Compound, Symmetry, Functional, Remark, Net magnetic moment [μB/atom]
MnPtRhPd6, Cm, mBEEF, not the ground state, 0.7